Calculated properties

- clean W(110), tetrakis(dimethylamido)hafnium adsorbed on a full inhibitor layer of 1,3-diisopropylimidazol-2-ylidene (bound by IiPr → C9H15N2* + ½ H2; 1.3 per nm²), supercell area of 1.48 nm²: r2SCAN+rVV10 (remark: the reference layer relaxed to a lower form) shortest adsorbate–surface H–W distance (H of the adsorbate, W of the surface) 2.46 angstrom, elevation of the precursor's Hf above the highest non-hydrogen atom of the undisturbed layer 2.0 angstrom, net Bader charge of the adsorbed molecule -0.05 e